At the r2SCAN+D3(BJ) level, monoclinic C₄H₁₆Cl₄FeN₂ [P2₁/c, monoclinic] shows a magnetic moment of 0.1 μB per atom.
According to optB86b-vdW, tetragonal Co4 Pt1 Ti5 [P4/mmm, tetragonal] has a magnetic moment of 0.1 μB per atom.
According to HSE03, tetragonal Au1 Cr2 Ni1 [P4/mmm, tetragonal] has a magnetic moment of 0.2 μB per atom.
According to GGA-PBEsol, tetragonal Co2 Np1 Si2 [I4/mmm, tetragonal] (remark: not the ground state) has a magnetic moment of 0.8 μB per atom.
According to r²SCAN, trigonal Co8 Ir1 Rh1 [P3m1, trigonal] has a magnetic moment of 1.5 μB per atom.
According to GGA-PBEsol, orthorhombic Al5 Gd1 Ni2 [Immm, orthorhombic] has a magnetic moment of 0.9 μB per atom.
At the r²SCAN level, Mn3Fe9NiPd2 [Cm] (on the lattice of Mn3Fe9Co2Ni) shows a magnetic moment of 2.5 μB per atom.
According to GGA-PBEsol, monoclinic Pb₂NiWO₆ (lead nickel tungstate) [C2/m, monoclinic] has a magnetic moment of 0.2 μB per atom.
According to GGA-PBEsol, Fe2Ir4GaAl [P4/mmm] has a magnetic moment of 1.1 μB per atom.
According to r2SCAN+D3(BJ), tetragonal In1 Pd6 V1 [P4/mmm, tetragonal] has a magnetic moment of 0.1 μB per atom.
At the LDA level, tetragonal Co2 Ni1 Pd2 [I4mm, tetragonal] shows a magnetic moment of 0.9 μB per atom.
According to GGA-PBEsol, Rh4CoSi2 [R-3m] (spins up-up-down) has a magnetic moment of 0.1 μB per atom.